According to LAK on r²SCAN geometries, a Ga atom (bonded to 4 O at 1.83 to 1.87 Å) in amorphous In-Ga-Zn oxide (In:Ga:Zn = 1:1:2) (defect-free, quenched sample 6) (remark: such values missed their lab check; a learned potential made the glass) has a quadrupole coupling C_Q of ⁷¹Ga of -15.0 MHz. According to HSE06 ΔSCF on r²SCAN+rVV10 geometries, a surface Zn atom (bonded to 4 O; 2.6 Å below the adsorbate-free surface's top heavy atom) beside the adsorbed product of the step O-H* + O-Mg(C5H5)* → (O)2Mg* + CpH (earlier: MgCp2 binds at O-H and loses Cp as CpH) on amorphous InGaZnO4 with a surface OH density of 6.9 nm⁻² (at a coverage of 0.86/nm²) (remark: its lab check passed, but had no case like this; one small patch, and a learned potential made the glass; the surface is metastable, as it has a lower form; the product may have lower forms) has a core-level Zn 2p3/2 binding-energy shift (relative to the substrate's own line) of 0.51 eV. According to r2SCAN, Se_{O} in α-quartz silica (spin state with total moment 1 μB for defect charge -1 and 0 μB for defect charge -2, metastable form of the defect at charge -2) (remark: one charge is never the lowest (negative U); it has rearranged away from the named sites; one vibration describes it poorly; one charge would lose its carrier to a band; such values missed their lab check) has a Huang Rhys factor (charge -1, from the geometry of charge -2) of 160, an effective phonon energy (charge -1, along the -1/-2 configuration coordinate) of 18 meV, an effective phonon energy (charge -2, along the -1/-2 configuration coordinate) of 20 meV and an emission width at 0 K (hole capture at charge -2) of 0.51 eV. According to PBEsol on HSE06 geometries, Au on Si's site in β-Si3N4 (space group P63/m) (charge -2, spin 1/2, about C1 symmetry, nucleus: Si with 4 N at 1.65 to 1.75 Å, 3.17 Å from the atom with the most spin) (remark: the isotropic part lacks core polarization) has an isotropic ²⁹Si hyperfine coupling a of 2.62 MHz and an axial ²⁹Si hyperfine coupling b (A∥ = a + 2b) of -0.73 MHz. At the PBE0-D3(BJ) level, gaseous GaH3(PH3) shows a Ga-H distance (centre to ligand) of 1.561 Å, a Ga-P distance (centre to ligand) of 2.522 Å, an intrinsic atomic orbital charge on the central Ga of 0.15 e and a Bader charge on the central Ga of 1.10 e. According to r²SCAN+rVV10//rev-vdW-DF2, OH-covered Al/Sc-terminated Al3Sc(111) (in-plane cell area 1.16 nm²) (remark: not checked against measurements) has a mean formation energy per adsorbate (0.9 per nm², against H2O(g) and H2(g)) of -1.62 eV, a mean formation energy per adsorbate (3.4 per nm², against H2O(g) and H2(g)) of -1.57 eV, a mean formation energy per adsorbate (6.9 per nm², against H2O(g) and H2(g)) of -1.54 eV, a mean formation energy per adsorbate (10.3 per nm², against H2O(g) and H2(g)) of -1.51 eV and a mean formation energy per adsorbate (13.8 per nm², against H2O(g) and H2(g)) of -1.46 eV. According to PBE0-D3(BJ)/SMD//B3LYP-D4, the aqueous cleavage of the In-O bond of In(OH)2(H2O)-OSn(OH)3 (a cluster model of an oxide of In, Ga, Zn or Sn, such as IGZO or ITO) by H3PO4 (3 further explicit waters, etchant at 1 mol/L, a path on which the metal first binds the new group) (remark: this method missed its lab check; in ωB97M-V/SMD it lies below a neighboring minimum, so is no barrier from that side; includes the metal's uptake of water; the metal may hold too few waters; forms with a further bridge, which can be much lower, were left out) has a Gibbs energy of the first transition state relative to the separated reactants (In-O forms, 25 °C) of -78.9 kJ/mol. According to r²SCAN+rVV10, the reaction NH2* + H* → NH* + H2(g) (elimination from an adsorbed fragment; the group's H leaves with the other site's H) at two neighbouring top atoms (In-NH2 and In-H) on H-passivated InN(0001), except at the reaction site (H coverage of 3/4 monolayer, surface supercell of 1.30 nm²) (remark: the surface rearranged as it relaxed) has a H-H distance at the transition state (a bond that the reaction forms) of 0.83 Å, a N-H distance at the transition state (a bond that the reaction breaks) of 1.79 Å, a In-H distance at the transition state (a bond that the reaction breaks) of 2.15 Å and a lower bound on the transition state's imaginary frequency of 541 cm-1.